Computed values

PET-OMat-S (machine-learned potential) run on CsVSSe2 (P-1) finished: bulk modulus = 17 GPa
r2SCAN+rVV10+SOC run on CaF2-type NiSi2, substitutional Re impurity at the Si site (ReSi), 1 of 32 replaced finished: density of states within about 0.4 eV of the Fermi level = 0.301 states/eV per atom
SevenNet-l3i5 (machine-learned potential) run on ZrNiSi (P63mc, no. 186) (remark: doubtful: it relaxed to a cell whose proportions differ from the given one's by over 8%) finished: elastic constant C44 = 65.39 GPa, Poisson's ratio (Hill average) = 0.315, longitudinal speed of sound in a polycrystal = 5.934 km/s, transverse speed of sound in a polycrystal = 3.083 km/s, elastic Debye temperature = 411.7 K
TASK run on Ag2Te2Se (C2/m, no. 12), (0 0 1) facet, 17.1 Å thick film finished: work function = 5.39 eV
Stillinger-Weber (force field) run on ordered Zn0.75Hg0.25Se (Cm, no. 8) finished: transverse speed of sound in a polycrystal = 2.104 km/s, elastic Debye temperature = 243.2 K
r2SCAN+SOC run on HfTi4Se8Te2 (P-3m1, no. 164), neutral interstitial H atom (H_i), 45 atoms/cell finished: density of states within about 0.4 eV of the Fermi level = 0.389 states/eV per atom
HSE06 run on Sc2Zr2O7 (C2/m, no. 12), (1 1 0) facet, 5.3 Å thick film finished: electron affinity = 2.44 eV
HSE06 run on NiBi2O6 (P42/mnm, no. 136), substitutional S impurity at the O site (SO) (next to 1 Ni), 1 of 24 replaced finished: net spin moment of the cell = 7.883 μB, largest spin moment on one atom = 1.749 μB